DFT results

Task: estimate the optB86b-vdW result for a bilayer of α-In2Se3-type In2S3 (fourfold side down) on α-In2Se3-type In2S3 (fourfold side up) midway between AcBbA BcCaB and AcBbA CaAbC stacking (under 1 GPa of vertical compressive stress, atomic planes lettered upward, capitals mark anions) (remark: not checked against measurements; a layer's own planes slip at some shifts, so it may keep its form only by symmetry).
Answer: energy (enthalpy) relative to AcBbA BcCaB stacking 31.34 meV per unit cell and spacing of the atomic planes bounding the van der Waals gap 2.918 Å